DFT results

When $\mathrm{Hf_{Ga}}$ in zinc-blende GaAs [#216] (0 charge state, total spin 1/2, near-D$_{2}$ geometry) is calculated with r2SCAN on HSE06 geometries (remark: another electronic state than HSE06's), the total arsenic spin population is 0.20 electrons, the total gallium spin population is 0.19 electrons and the total hafnium spin population is 0.60 electrons. When As on N's site next to Fe on Ga's site in wurtzite GaN [P63mc] (charge +1, spin 2, about C3v symmetry) is calculated with r2SCAN on HSE06 geometries (remark: may be spin-contaminated), the total arsenic spin population is -0.14 electrons, the total iron spin population is 3.43 electrons, the total gallium spin population is 0.12 electrons and the total nitrogen spin population is 0.59 electrons.